Calculated properties

4H-SiC (P63mc), vanadium (V, which isn't a vacancy) on Si's site next to interstitial C, 4H polytype, charge 0, spin 1/2, on the quasi-cubic site of Si, about Cs symmetry, nucleus: C with 1 C at 1.34 Å, 1 Si at 1.75 Å and 1 V at 1.87 Å, part of the defect, 1.87 Å from the atom with the most spin; HSE06 hybrid DFT; isotropic ¹³C hyperfine coupling a: -6.13 MHz; axial ¹³C hyperfine coupling b (A∥ = a + 2b): 7.95 MHz; net spin on the atom (in its Voronoi cell): 0.086 electrons; net p spin on the atom (in its PAW sphere): 0.033 electrons
a-InZnO (In:Zn = 2:1), O atom (bonded to 3 In; 3.09 Å from the defect) at interstitial H (charge +1; as a hydroxyl; nearest metals In at 2.6 Å, In at 2.6 Å, In at 2.9 Å, In at 3.4 Å and In at 3.5 Å); r2SCAN meta-GGA (remark: such values missed their lab check; a learned potential made the glass; the sign means little, as η is near 1); quadrupole coupling C_Q of ¹⁷O: -1.92 MHz; field-gradient asymmetry η: 0.95
θ-alumina, pair made of Si substituting for Al and Si substituting for Al, lowest-energy configuration for each charge state; DD-r2SCAN (remark: not checked against measurements); lowest principal value of the elastic dipole (positive if it expands the crystal) (charge 0): -13.9 eV; middle principal value of the elastic dipole (positive if it expands the crystal) (charge 0): -1.0 eV; highest principal value of the elastic dipole (positive if it expands the crystal) (charge 0): 4.4 eV
a-GaZnO (Ga:Zn = 5:1), O atom (bonded to 3 Ga; 3.70 Å from the defect) at interstitial H (charge -1; as a hydroxyl; nearest metals Ga at 2.4 Å, Zn at 2.5 Å, Zn at 2.5 Å, Ga at 2.6 Å and Ga at 2.7 Å); HSE06 on r2SCAN geometries (remark: such values missed their lab check; a learned potential made the glass; metals trap two of the electrons; includes a lasting rearrangement of the glass); quadrupole coupling C_Q of ¹⁷O: 5.40 MHz
HF-dosed-and-adsorbed Si(100)(2×1)-H (one H atop each dimer atom, 5.1 HF taken up per nm²), 1.18 nm² supercell; r2SCAN+rVV10 (remark: a rebuilt layer, which a real surface needn't reach); number of broken back bonds in the cell: 7
cleavage of the W–O bond by HBr in water for the WO₂(OH)-OWO₂OH cluster model of WO₃, 3 extra explicit H2O, [preassociated etchant] = 1 M, via initial coordination of the entering group to the metal; ωB97M-V/SMD//B3LYP-D4 (remark: this method missed its lab check; includes the metal's uptake of water; the metal may hold too few waters; forms with a further bridge, which can be much lower, were left out); Gibbs energy of the reactant complex relative to the separated reactants (25 °C): -20.9 kJ/mol; Gibbs energy of the first transition state relative to the separated reactants (W-Br forms, 25 °C): -14.3 kJ/mol; Gibbs energy of the first intermediate relative to the separated reactants (with the bond whole and a new group other than water on the metal, 25 °C): -40.2 kJ/mol; Gibbs energy of the second transition state relative to the separated reactants (2 H transfers, 25 °C): 18.6 kJ/mol; Gibbs energy of the second intermediate relative to the separated reactants (with the bond whole and a new group other than water on the metal, 25 °C): -20.1 kJ/mol; Gibbs energy of the third transition state relative to the separated reactants (W-O breaks, 25 °C): 13.5 kJ/mol
the aqueous conversion of [As(H2PO4)2(OH)] (trigonal pyramidal, singlet, ligand bound by 2 phosphoryl O, protonated at phosphoryl O ×4) to [As(H2PO4)2(OH)(H2O)] (seesaw, singlet, ligand bound by 2 phosphoryl O, protonated at phosphoryl O ×4), balanced by liquid water; ligand, in any protonation state: phosphate; LC-ωPBE-D3(BJ)/SMD//B3LYP-D4 with no outer waters (remark: not checked against measurements); standard Gibbs energy change at 25 °C: 23.5 kJ/mol
a free-standing (-111) film of 8 cation layers cut from monoclinic (P21/c) Hf0.5Zr0.5O2, Hf and Zr in alternate planes, with 4 × (O replaced by 2 F) on each face per 44 Å² cell; one-shot HSE06 on r2SCAN+rVV10 orbitals and geometries (remark: this method missed its lab check; the k-mesh can miss a band edge); ionisation energy (from the bulk band edge, mean of both faces): 10.32 eV
α-cristobalite SiO₂(101) with a single-silanol density of 4.9 nm⁻², band of the O-H stretch of weakly hydrogen-bonded OH bonded to Si (one mode per cell) at the reacting site after the step O-H* + Ir(MeCp)(chd) → O-Ir(chd)* + MeCpH (chd = 1,3-cyclohexadiene), 1.6 nm² surface cell; rev-vdW-DF2 (remark: such values missed their lab check in r2SCAN+rVV10; the product may have lower forms); harmonic wavenumber: 3653 cm-1
Ca-Nb co-doped h-BN-like GaN (16.7% Ca, 8.33% Nb of cation sites), constrained to be planar, fully relaxed Ga₃₆Ca₈Nb₄N₄₈ supercell, one special quasi-random structure; r2SCAN+rVV10; effective coordination number of Ga: 3.8; mean bond length of Ga: 1.982 Å; effective coordination number of Ca: 4.8; mean bond length of Ca: 2.278 Å; effective coordination number of Nb: 4.0; mean bond length of Nb: 1.997 Å
wurtzite AlN (P63mc), Hf on Al's site next to a vacancy of N, charge 0, spin 1, about Cs symmetry; HSE06 hybrid DFT; net spin on all the Al atoms: 0.84 electrons; net spin on all the Hf atoms: 0.68 electrons; net spin on all the N atoms: 0.47 electrons
IGZO, O recoil, layered, Ga/Zn-ordered, axes b < a < c, PKA bonded to 1 Ga and 3 In, 182-atom supercell, 0 K, recoil ~3° off [-100], 28° from the closest bond direction, impact parameter 1.1 Å to the In atom 2.0 Å ahead, single trajectory, recoil energy 22.6 eV; r2SCAN molecular dynamics (remark: may be off, as a trajectory didn't conserve energy well; may depend on the k-points and the cell's size); potential energy over the perfect crystal's (at 2.73 fs): 1.30 eV; potential energy over the perfect crystal's (at 4.09 fs): 3.49 eV; potential energy over the perfect crystal's (at 5.49 fs): 7.03 eV; potential energy over the perfect crystal's (at 8.55 fs): 11.54 eV; potential energy over the perfect crystal's (at 12.28 fs): 7.07 eV; potential energy over the perfect crystal's (at 18.81 fs): 9.34 eV
gas-phase oxidative-addition pathway from Pt(CH₃)₂ + PH₃ to PtH(CH₃)₂(PH₂); CCSD(T)//ωB97X-D3(BJ) (remark: the same calculation in ωB97M-V missed its lab check on activation energies; a lower saddle may exist; strong spin-orbit coupling is left out; its basis overbinds saddles with such heavy atoms, so the barrier is probably too low); activation enthalpy at 298 K (from separated reactants, triplet path): 124.8 kJ/mol
elementary step cyclo[C(CH₃)(SiH)CHCHCHCH]* → (MeCp)* + SiH* on Si-terminated (021) ZrSi₂ in the c < a < b axis convention; RPBE//rev-vdW-DF2 (remark: not checked against measurements); reaction energy (each species adsorbed separately): -0.69 eV
β-Si3N4(0001) with 6.0 NH2 and 6.0 NH per nm², band of the antisymmetric N-H stretch of weakly hydrogen-bonded NH2 bonded to Hf and Si (the lower in wavenumber of 2 such; one mode per cell) at the reacting site after the step N-H* + N-Hf(NH2)3* → (N)2Hf(NH2)2* + NH3 (earlier: HfCl4 binds at N-H and loses Cl as HCl, then NH3 replaces the grafted group's Cl with NH2, releasing HCl (three times)), 1.5 nm² cell; GGA-PBEsol (remark: not checked against measurements; the product may have lower forms); infrared intensity (per cell, field normal to the surface): 7.6 km/mol
o-hafnium oxide (Pca2₁, #29), pair made of Al substituting for Hf and an O vacancy, charge +2, spin 1/2, on the O site with 4 Hf at a mean 2.18 Å, about C1 symmetry, nucleus: O with 3 Hf at 2.05 to 2.25 Å, 2.62 Å from the atom with the most spin; PBEsol on HSE06 geometries (remark: the electron may be partly the host's own); isotropic ¹⁷O hyperfine coupling a: -11.0 MHz; axial ¹⁷O hyperfine coupling b (A∥ = a + 2b): -13.7 MHz; quadrupole coupling eQVzz/h of ¹⁷O: 1.74 MHz; net spin on the atom (in its Voronoi cell): 0.086 electrons
clean In₀.₅Ga₀.₅As(110), surface Ga atom (bonded to 3 As, and to Cl of the adsorbate; 0.7 Å below the adsorbate-free surface's top heavy atom) beside intact adsorbed Cl2, surface coverage 0.69 nm⁻²; PBEsol ΔSCF on r2SCAN+rVV10 geometries (remark: its lab check passed, but had no case like this; the alloy is an ordered stand-in; its calibration, in a metal, may not carry over; at best metastable, as a reacted form is lower); core-level Ga 2p3/2 binding energy (from the vacuum level of the adsorbate-free surface, calibrated to one measured line): 1121.86 eV
product complex of the gas-phase silylation Pt(CH3)2(cod) + Si2Cl6 → Pt(SiCl3)(CH3)(cod) + SiCl3CH3, singlet; cod: 1,5-cyclooctadiene; ωB97M-V//ωB97X-D3(BJ) (remark: not checked against measurements); enthalpy at 298 K relative to the separated reactants: -192.3 kJ/mol
amorphous form of Ga₂O₃, Ga atom (bonded to 5 O; 3.42 Å from the defect) at interstitial H (charge -1; as a hydroxyl; nearest metals Ga at 2.4 Å, Ga at 2.4 Å, Ga at 2.9 Å, Ga at 3.3 Å and Ga at 3.4 Å); r2SCAN meta-GGA (remark: such values missed their lab check; a learned potential made the glass; metals trap two of the electrons; includes a lasting rearrangement of the glass; the sign means little, as η is near 1); quadrupole coupling C_Q of ⁷¹Ga: 17.5 MHz; field-gradient asymmetry η: 0.92
tantalum phosphide (I4₁md, #109), free-standing (112) nanofilm (thickness 3.04 nm), thickness: 28 atomic layers, surfaces: nonequivalent, top termination: Ta; r2SCAN meta-GGA (remark: magnetic here, unlike the bulk, perhaps spuriously; functionals differ widely on its moments); density of states at the Fermi level: 0.230 states/(eV atom)
aqueous cleavage of the Si-B bond of SiH2(OH)-BH3⁻ (a cluster model of boron-doped silicon) by HF with H3O⁺, direct mechanism with no adduct intermediate, 3 additional explicit waters, preformed etchant complex at 1 mol/L; PBE0-D3(BJ)/SMD//B3LYP-D4 (remark: this method missed its lab check); Gibbs energy barrier at 25 °C (largest rise from the reactants or any minimum reached first): 57.5 kJ/mol; log10 of the Eyring rate per bond in s⁻¹ (25 °C, 1 mol/L of preassociated etchant): 2.7
the fourth transition state in the aqueous cleavage of the Zr-O bond of Zr(OH)2F-OZr(OH)3 (a cluster model of ZrO2) by H2O2 (keeping its O-O bond), 3 further explicit waters, etchant at 1 mol/L, a path on which the metal first binds the new group; at this point: 2 H transfers; B3LYP-D4/C-PCM; Zr-O distance (bond to the leaving group): 2.058 Å; magnitude of the imaginary frequency: 356 cm-1
a-In–Ga–Zn–O with cation ratio In:Ga:Zn = 5:1:6, Zn atom (bonded to 4 O; 2.86 Å from the defect) at an O vacancy (charge 0; the missing O was bonded to 2 In and 2 Zn; nearest metals In at 1.6 Å, In at 1.9 Å, Zn at 2.3 Å, Zn at 2.7 Å and Zn at 2.9 Å); HSE06 on r2SCAN geometries (remark: such values missed their lab check; a learned potential made the glass; the sign means little, as η is near 1); quadrupole coupling C_Q of ⁶⁷Zn: -13.4 MHz
the aqueous oxidation of the Si-Si bond of SiH(SiH3)F-SiH3 (a cluster model of silicon) by H2O2 with HCl, 3 further explicit waters, etchant at 1 mol/L, its parts already together, multistep oxidation; ωB97M-V/C-PCM//B3LYP-D4 (remark: this method missed its lab check; in ωB97M-V/SMD it lies below a neighboring minimum, so is no barrier from that side); Gibbs energy of the first transition state relative to the separated reactants (Si-O forms and H transfer, 25 °C): 68.8 kJ/mol
In_Zn-doped MgZnO₂ (Pmc21) at 6.25% site fraction, 1.3×10²¹ In/cm³, ordered alloy, neutral dopants in a periodic supercell, undoped r2SCAN lattice parameters, without SOC; r2SCAN meta-GGA (remark: not checked against measurements); Fermi level above the conduction band edge (undoped host with as many electrons in jellium): 1.101 eV
HCOOH on Ru(10-15) with 2.4 Me-amd nm⁻² preadsorbed, 1.69 nm² cell, Me-amd: N,N'-dimethylacetamidinate; rev-vdW-DF2; shortest bond from adsorbate O to surface Ru: 2.17 Å; longest O-C bond length within the adsorbate: 1.31 Å; C-H bond length within the adsorbate: 1.10 Å; O-H bond length within the adsorbate: 1.03 Å
gaseous CrCl2, name: chromium dichloride; binary-encounter-Bethe (BEB) theory on G0W0 levels//ωB97X-D3(BJ) (remark: not checked against measurements); peak total electron-impact ionization cross section: 10.4 Å²; electron energy at the peak of the ionization cross section: 76 eV
a-InZnO (In:Zn = 1:5), Zn atom (neighbours O at 1.87, 1.92, 2.11 and 2.17 Å; nearest metal Zn at 3.07 Å; 2.75 Å from the defect) at interstitial H (charge +1; as a hydroxyl; nearest metals Zn at 2.3 Å, Zn at 2.4 Å, Zn at 2.8 Å, Zn at 2.8 Å and Zn at 2.8 Å); HSE06 ΔSCF on r2SCAN geometries (remark: not checked against measurements; a learned potential made the glass; without the cell's charged background, about 0.2 eV higher per unit of positive charge); core-level Zn 2p binding-energy shift (relative to its element's mean in the defect-free film): 0.52 eV
Cd-doped 4H-SiC (P6₃mc, 1.3×10²¹ cm⁻³, 2.78% of C sites substituted), dopants: neutral and periodic, site: hexagonal, neighbors: 4 Si, lattice: undoped r2SCAN, site symmetry: 3m, SOC: off; r2SCAN meta-GGA (remark: not checked against measurements; another form is close in energy, and other methods may prefer it); shift on doping of the lowest level into which the conduction band edge splits: -1.103 eV; spectral weight of the lowest level into which the conduction band edge splits: 14 %; shift on doping of the second-lowest level into which the conduction band edge splits: 0.078 eV; spectral weight of the second-lowest level into which the conduction band edge splits: 61 %; shift on doping of the third-lowest level into which the conduction band edge splits: 0.234 eV; spectral weight of the third-lowest level into which the conduction band edge splits: 18 %
Langmuir–Hinshelwood step between Rh(hfac)* and O* forming Rh(CF₃C(O)CC(CF₃)O)* and OH* on Rh(100), hfac: hexafluoroacetylacetonate; harmonic transition-state theory on optB88-vdW//rev-vdW-DF2 (remark: the same calculation in rev-vdW-DF2 missed its lab check on barriers; a bond is so stretched that an adsorbate may be little more than its pieces; a ligand is bound by another atom than usual; the barrier may be too low, as DFT didn't follow the whole path); log10 of the backward rate constant in s⁻¹ (300 °C, per site at unit coverages): 1.4
ScF₃(100) (6-fold coordinated site), reaction Sc(py)* + 3 F* → Sc vacancy + ScF3(py)(g) (py = pyridine) at a top Sc atom (originally bonded to 6 F), 1.62 nm² supercell; rev-vdW-DF2//r2SCAN+rVV10 (remark: not checked against measurements; a state may be metastable; includes a rearrangement of the surface; the vacancy's form may be peculiar to r2SCAN+rVV10); desorption energy of the etch product: 4.03 eV
adsorbed layer of Si atoms on Ir(100), supercell area of 1.19 nm²; optB88-vdW//rev-vdW-DF2 (remark: lies above a mixture of thinner and denser layers in rev-vdW-DF2); mean formation energy per adsorbate (8.4 per nm², against SiH4(g) and H2(g)): -1.73 eV